DFT results

At the r2SCAN level, amorphous Si0.67Ba0.28Al0.05O1.695 (remark: a learned potential made the glass) shows a low-frequency dielectric constant of 7.72.
According to r2SCAN+rVV10, amorphous Al0.78Y0.22O1.5 (remark: a learned potential made the glass) has a volumetric mass density of 3.611 g/cm^3, a Young's modulus of elasticity of 129 GPa, an average cation coordination number of 4.88, an average nearest-neighbor bond length of 1.941 Å and an E_form of -3.36 eV atom⁻¹.
At the r2SCAN+rVV10 level, amorphous As15Ge9Te56S20 (remark: a learned potential made the glass) shows a volumetric mass density of 4.836 g/cm^3, a Young's modulus of elasticity of 18.8 GPa, a mean coordination number ⟨r⟩ of 2.43, an average nearest-neighbor bond length of 2.573 Å and an E_form of 0.0119 eV atom⁻¹.
According to r2SCAN+rVV10, amorphous Hf0.59Ti0.2Zr0.11Al0.1O1.95 (remark: a learned potential made the glass) has a volumetric mass density of 7.672 g/cm^3, a Young's modulus of elasticity of 147 GPa, an average cation coordination number of 6.25, an average nearest-neighbor bond length of 2.064 Å and an E_form of -3.60 eV atom⁻¹.
According to r2SCAN+rVV10, amorphous La53Ta27Al15Hf5 oxide (remark: a learned potential made the glass) has a volumetric mass density of 6.556 g/cm^3, a Young's modulus of elasticity of 87.4 GPa, an average cation coordination number of 6.22, an average nearest-neighbor bond length of 2.273 Å and an E_form of -3.51 eV atom⁻¹.
At the r2SCAN+rVV10 level, amorphous Ge31Te36Se33 (remark: a learned potential made the glass) shows a volumetric mass density of 4.847 g/cm^3, a Young's modulus of elasticity of 19.4 GPa, a mean coordination number ⟨r⟩ of 2.65, an average nearest-neighbor bond length of 2.524 Å and an E_form of -0.0678 eV atom⁻¹.
At the r2SCAN level, amorphous Hf58Al36Ti6 oxide (remark: a learned potential made the glass) shows a low-frequency dielectric constant of 15.2.